According to r²SCAN, interstitial H at the (211) twin boundary in θ-CuAl2 (1.36 solute atoms per nm²) (remark: not checked against measurements; may include another fault beside the boundary) has a segregation energy relative to the equivalent site in bulk CuAl₂ (negative if bound), most stable site of -0.12 eV.